Simulation summary

Within r²SCAN, CuGa2Ge2P5 (C2) (temperature: 300) is found to have a max. principal κ_L (300 K, BTE, r2SCAN) of 46.25 W/m·K, a minimum principal component of κ_ph(300 K) from the BTE at the r²SCAN level of 43.90 W/m·K, a lattice thermal conductivity anisotropy ratio κ_max/κ_min at 300 K (BTE, r2SCAN) of 1.05, an isotope-pure κ_ph at T = 300 K, averaged over directions (BTE, r2SCAN) of 47.99 W/m·K, an average phonon broadening relative to mode frequency at 300 K from the BTE with the r2SCAN functional of 0.6 % and a fraction of the phonon thermal conductivity carried by interband tunneling at 300 K (r2SCAN BTE) of 0.0 %.
Within r2SCAN, static, by perturbation theory, BaS2Se (P-42_1m) is found to have a static Kurtz–Perry effective NLO coefficient d_KP of 1.39 pm/V and a maximum static SHG coefficient for parallel polarizations of 1.90 pm/V.